First-principles data

crystal, system, functional, remark, result
MoP(10-10) (P-6m2) on top of Ba₂HfS₄(001) (I4/mmm), -, r2SCAN+rVV10 with HSE06 band edges, this method failed a lab check: a barrier's change between two metals on one substrate, n-type barrier height -0.32 eV; p-type barrier height 1.95 eV
VPt/β-Ga₂O₃(100) contact, -, r2SCAN with HSE06 band edges, this method failed its lab check, n-type barrier height 0.43 eV; p-type barrier height 3.76 eV
"Sc₃Si₅/Si(100) contact, with interfacial Se", -, r2SCAN with HSE06 band edges, this method failed its lab check, n-type barrier height 0.05 eV; p-type barrier height 1.07 eV
ML PdSe₂/TiN(110), -, r2SCAN+rVV10 with HSE06 band edges, "the sheet didn't stay whole; this method failed a lab check: a barrier's change between two contacts, against spectra", n-type barrier height 0.719 eV; p-type barrier height 1.526 eV
P4/mmm MnPt(101) on Pnnm OsAs2(010), -, r2SCAN+rVV10 with HSE06 band edges, this method failed a lab check: a barrier's change between two metals on one substrate, n-type barrier height 0.18 eV; p-type barrier height 1.07 eV
Ni3Sb on 6H-SiC(000-1), -, r2SCAN with HSE06 band edges, this method failed its lab check, n-type barrier height 0.90 eV; p-type barrier height 2.01 eV
Ti₂AlN(0001) (P6₃/mmc) on top of NdAlO₃(10-11) (R-3c), -, r2SCAN+rVV10 with HSE06 band edges, this method failed a lab check: a barrier's change between two metals on one substrate; 4f levels left out, n-type barrier height 1.63 eV; p-type barrier height 4.04 eV
"WSi₂/Si(100) contact, with interfacial Pt", -, r2SCAN with HSE06 band edges, this method failed its lab check, n-type barrier height 0.77 eV; p-type barrier height 0.35 eV
Fm-3m LaMg3(111) on P63/mmc MoSe2(0001), -, r2SCAN+rVV10 with HSE06 band edges, this method failed a lab check: a barrier's change between two metals on one substrate, n-type barrier height 0.40 eV; p-type barrier height 1.00 eV
TbMg(100) (Pm-3m) on top of CuCrO₂(1-102) (R-3m), -, r2SCAN+rVV10 with HSE06 band edges, this method failed a lab check: a barrier's change between two metals on one substrate; 4f levels left out, n-type barrier height 1.37 eV; p-type barrier height 1.89 eV
Zr₂Si/AlGaN₂(000-1) contact, -, r2SCAN with HSE06 band edges, this method failed its lab check, n-type barrier height 1.23 eV; p-type barrier height 2.95 eV
TaNi₂/6H-SiC(000-1) contact, -, r2SCAN with HSE06 band edges, this method failed its lab check, n-type barrier height 1.13 eV; p-type barrier height 1.78 eV
TaSb₂(001) (C2/m) on top of RbErO₂(10-14) (R-3m), -, r2SCAN+rVV10 with HSE06 band edges, this method failed a lab check: a barrier's change between two metals on one substrate; 4f levels left out, n-type barrier height 0.42 eV; p-type barrier height 4.67 eV
VZn₃/Si(111) contact, -, r2SCAN with HSE06 band edges, this method failed its lab check, n-type barrier height 0.56 eV; p-type barrier height 0.56 eV
Ti₃B₄(001) (Immm) on top of P(010) (Cmce), -, r2SCAN+rVV10 with HSE06 band edges, this method failed a lab check: a barrier's change between two metals on one substrate, n-type barrier height 0.35 eV; p-type barrier height 0.04 eV
P-3m1 PtSe2(0001) on P-4m2 AlInAs2(100) [zincblende (110)], -, r2SCAN+rVV10 with HSE06 band edges, this method failed a lab check: a barrier's change between two metals on one substrate, n-type barrier height 0.85 eV; p-type barrier height 0.55 eV
WN(0001) (P-6m2) on top of Ca₂SnO₄(010) (Pbam), -, r2SCAN+rVV10 with HSE06 band edges, this method failed a lab check: a barrier's change between two metals on one substrate, n-type barrier height 0.85 eV; p-type barrier height 3.62 eV
Cu₃Sn(001) (Pmmn) on top of AlGa₃N₄(010) (Cm) [wurtzite (11-20)], -, r2SCAN+rVV10 with HSE06 band edges, this method failed a lab check: a barrier's change between two metals on one substrate, n-type barrier height 1.54 eV; p-type barrier height 2.19 eV
Pt3Sn(111) on LaScO3(001) (orthorhombic perovskite structure), -, r2SCAN+rVV10 with HSE06 band edges, -, n-type barrier height 2.99 eV
ZrNi₂Ga/GaAs(100) contact, -, r2SCAN with HSE06 band edges, this method failed its lab check, n-type barrier height 0.37 eV; p-type barrier height 0.85 eV
NbAu₂(11-20) (P6/mmm) on top of In₄Se₃(010) (Pnnm), -, r2SCAN+rVV10 with HSE06 band edges, this method failed a lab check: a barrier's change between two metals on one substrate, n-type barrier height 0.15 eV; p-type barrier height 0.48 eV
"Y₃Si₅/Si(111) contact, with interfacial Pt", -, r2SCAN with HSE06 band edges, this method failed its lab check, n-type barrier height 0.13 eV; p-type barrier height 0.99 eV
CrP₂/AlN(0001) contact, -, r2SCAN with HSE06 band edges, this method failed its lab check, n-type barrier height 2.08 eV; p-type barrier height 3.53 eV
Bi(01-12) (R-3m) on top of ScAlCO(01-12) (R-3m), -, r2SCAN+rVV10 with HSE06 band edges, this method failed a lab check: a barrier's change between two metals on one substrate, n-type barrier height 0.54 eV; p-type barrier height 0.62 eV
LiPb(01-12) (R-3m) on top of RbLaS₂(10-14) (R-3m), -, r2SCAN+rVV10 with HSE06 band edges, this method failed a lab check: a barrier's change between two metals on one substrate, n-type barrier height 0.85 eV; p-type barrier height 2.58 eV
ML PtS₂/Nb(100), -, r2SCAN+rVV10 with HSE06 band edges, "the sheet didn't stay whole; this method failed a lab check: a barrier's change between two contacts, against spectra", n-type barrier height 2.111 eV; p-type barrier height 0.539 eV
Pd₂Si/CdTe(110) contact, -, r2SCAN with HSE06 band edges, this method failed a lab check: a barrier's change between two contacts on one III–V crystal; this method failed a lab check: a barrier's change between two nitrides or other such compounds on Si or Ge, n-type barrier height 0.29 eV; p-type barrier height 0.96 eV
Cu₃Au(111)/lithium niobate-type LiTaO₃(10−10), -, r2SCAN+rVV10 with HSE06 band edges, -, n-type barrier height 1.62 eV
H interstitial at the WSi₂/Si interface with WSi₂(110) ∥ Si(111), 1.95 × 10¹⁴ atoms per square centimeter, r²SCAN, another sort of site lies lower; a nearly equal site gives another shift; a lone dopant may differ; an idealized interface; this method failed its lab check, electron injection barrier at the contact 0.14 eV; Schottky barrier height for holes 0.64 eV
Ni/Ga₂AsP(001) contact, -, r2SCAN with HSE06 band edges, this method failed a lab check: a barrier's change between two contacts on one III–V crystal; this method failed a lab check: a barrier's change between two nitrides or other such compounds on Si or Ge, n-type barrier height 1.09 eV; p-type barrier height 0.72 eV
"Hf3Si2 on Si(001), with segregated Zn", -, r2SCAN with HSE06 band edges, this method failed its lab check, n-type barrier height 0.41 eV; p-type barrier height 0.71 eV
YPt₂(110) (Fd-3m) on top of Gd₂Sn₂O₇(110) (Fd-3m), -, r2SCAN+rVV10 with HSE06 band edges, this method failed a lab check: a barrier's change between two metals on one substrate; 4f levels left out, n-type barrier height 0.90 eV; p-type barrier height 3.65 eV